r²SCAN+SOC gives the (111) surface of Ir3Rh in Pm-3m (4.4 Å film) (remark: doubtful) a density of states within about 0.2 eV of the Fermi level of 1.312 states/eV per atom. DFT-PBEsol gives the (11-20) surface of Cr4V3 in No. 160 (6.1 Å thick film) a surface energy of 3.4 J/m2. DFT-HSE06 predicts that Be substituting for In in Ti2InN in P63/mmc (1 in 8) (remark: doubtful: the k-mesh, or the interpolation on it, may be too coarse) has a density of states within about 0.4 eV of the Fermi level of 0.372 states/eV per atom. MS1 predicts that the (10-10) surface of Ga2Mg6Mn in No. 189 (6.9 Å thick film) (remark: not the ground state) has a work function of 3.8 eV. HSE03 gives a neutral Zr interstitial in HfZrTaS6 in P312 (27-atom cell) a density of states within about 0.4 eV of the Fermi level of 0.342 states/eV per atom. DFT-r2SCAN predicts that a neutral Al-on-Ga antisite (site 3 of 4) in In3Ga4AlSb8 in Cm (48-atom cell, from the pure elements) has a defect formation energy of -0.1 eV. DFT-r2SCAN gives B1 indium arsenide a density of states within about 0.2 eV of the Fermi level of 0.543 states/eV per atom and a mean Fermi velocity of 7.956 10⁵ m/s. optPBE-vdW predicts that an indium substitutional on silicon (InSi) in Cu2GeLaSi in No. 107 (substituted fraction x = 1/5) (remark: doubtful: it includes the strain energy of another functional's geometry) has a substitution energy of 0.8 eV. DFT-PBEsol gives the (110) surface of Pd2Au2Cu in C2/m (3.5 Å film) a surface energy of 1.7 J/m2. HISS gives the (10-10) surface of Mg2RhSi in P63/mmc (7.2 Å film) a density of states within about 0.2 eV of the Fermi level of 0.400 states/eV per atom. DFT-r2SCAN predicts that a (100) surface slab of manganese aluminum (slab thickness of about 8 Å, indexed in the ordered cell, Al atoms nearest the surface replaced with Sn) has a net moment of 1.7 μB/atom. DFT-r2SCAN gives LaPbPd in No. 189 a volume of 25 Å³/atom. DFT-r2SCAN gives the (101) surface of Bi2NiZr4 in No. 140 (9.2 Å thick film) a surface energy of 1.4 J/m2. DFT-PBEsol predicts that a (100) surface slab of Au3Mn (around 8 angstroms thick, outermost gold swapped out for copper) has a mean distance to the nearest neighbour of 2.549 Å, a height between the outermost atoms of 5.594 Å and a distance from a replaced site to the nearest atom of the rest of the film of 2.497 Å. r²SCAN+D3(BJ) gives a sheet of HfZr3Se8 in R-3m (3 layers) a hole mass (harmonic mean over directions) of 0.201 m_e. HSE12s predicts that CaPd5Sc4 in No. 123 has a computed band gap of 0.0 eV. r²SCAN+D3(BJ)-ATM gives La5Lu3O28Si8 in No. 1 (remark: doubtful: it includes the strain energy of another functional's geometry) an energy of formation of -3.5 eV/atom. DFT-r2SCAN predicts that the (010) surface of ordered Hg0.5Zn0.5S in No. 33 (4.0 Å thick film) has a surface energy of 0.3 J/m2. r²SCAN+rVV10 gives the (001) surface of FeGeHf in No. 129 (6.2 Å thick film) a computed band gap of 0.5 eV. DFT-HSE06 gives the (100) surface of As2CaO8V in No. 12 (12.0 Å thick film) a computed band gap of 0.0 eV. DFT-PBEsol predicts that a neutral aluminum-on-cobalt antisite defect (AlCo) (site 1 of 2) in AlCo2Ni in No. 119 (relative to the pure elements, supercell of 32 atoms) has a defect formation energy of 0.0 eV. vdW-DF2 predicts that As8TaW7 in No. 8 has a density of states within about 0.4 eV of the Fermi level of 0.489 states/eV per atom. DD-RSH-CAM gives BiCl6Cs2Li in No. 225 a computed widest gap near the Fermi level of 5.959 eV and a computed gap between filled and empty levels of 5.959 eV. DFT-HSE06 predicts that the (100) surface of MnFe7 in I4/mmm (7.9 Å film) has a density of states within about 0.2 eV of the Fermi level of 0.402 states/eV per atom, a spin polarisation near the Fermi level of -65.05 % and a largest spin moment on one atom of 3.864 μB. DFT-HSE06 gives Pb4S3Se2Sn in No. 44 a computed smallest direct gap of 0.536 eV. vdW-DF-C09 predicts that a neutral Ca vacancy in CaVB4 in P6/mmm (24-atom cell) has a density of states within about 0.4 eV of the Fermi level of 0.274 states/eV per atom. DFT-r2SCAN gives the (100) surface of Ba3Ge4 in Immm (8.5 Å film) a density of states within about 0.2 eV of the Fermi level of 0.297 states/eV per atom. r²SCAN+D3(BJ) predicts that a neutral molybdenum-site vacancy (VMo) (site 2 of 3) in Mo3Re2S10 in No. 8 (30-atom simulation cell) has a mean outward shift of the defect site's first shell of neighbours of 0.002 Å and a largest shift of a host atom of 0.159 Å. DFT-HSE06 predicts that the (010) surface of Pb2SeTe in C2/m (4.4 Å film) has an ionization energy of 5.1 eV. optPBE-vdW predicts that B4CoNi3 in No. 8 has a density of states within about 0.4 eV of the Fermi level of 0.406 states/eV per atom and an energy of mixing from CoB and NiB in the Cmcm structure of -2.242 meV/atom. rev-vdW-DF2 predicts that Ga substituting for Ge in Cu5Ge in R32 (1 in 4) has a density of states within about 0.4 eV of the Fermi level of 0.279 states/eV per atom. DFT (LDA) predicts that a neutral nickel-on-magnesium antisite defect (NiMg) in As2MgNi4 in No. 136 (relative to the pure elements, supercell of 28 atoms) (remark: doubtful: it includes the strain energy of another functional's geometry) has a defect formation energy of 1.0 eV.